crystal; space group; theory; remark; energy of mixing from AlGaAs2 and AlGaP2 in the Cm structure [meV/atom]
Ga3Al3AsP5; Cm; DFT (PBE); doubtful: it includes the strain energy of another functional's geometry; 1.827